Within DD-PBE0 on HSE06 geometries, the Si-Si pair (Si<sub>N</sub>–Si<sub>N</sub>) in β-Si<sub>3</sub>N<sub>4</sub> (net charge +1, electron spin 1/2, host N sites with 3 bonds to Si averaging 1.73 Å and 3 averaging 1.73 Å, symmetry close to C3) (remark: this charge is never the stable one) is found to have a total net spin on nitrogen atoms of 0.28 electrons and a total net spin on silicon atoms of 0.72 electrons.